First-principles data

crystal & case & method & remark & grafting density σ with minimum energy per molecule (σ = 3.2, 3.74 or 4.48) [molecules/nm²] \\
\hline
bare TiN(100) & ordered monolayer of the sulfonic acid C8H18O3S (R-SO3H → RSO3* + ½ H2, R = octyl) & optB88-vdW on rev-vdW-DF2 geometries & this kind of calculation missed its lab check & 3.20 \\